* BaMgS2O8 in R-3, -1.2% biaxial strain parallel to (10-10): HSE12 computed direct band gap 8.865 eV
* Sc2Te2S in R-3m: rVV10 compression modulus 34 GPa